Computed values

The etch step (*O)3SiF + HF(g) + HF(g) → (*O)2SiF2 + *OH + HF(g) (HF breaking the Si-O back bond, with a second HF as the proton's relay) on α-quartz SiO2(10-10) with 7.6 vicinal silanols per nm² (1.31 nm² cell) was studied in r²SCAN+rVV10 (remark: the reference surface relaxed to a lower form; charges from the smooth valence density), where its AIM atomic charge of the reacting O at the TS geometry equals -1.55 e and its AIM atomic charge of the reacting Si at the TS geometry equals 3.26 e.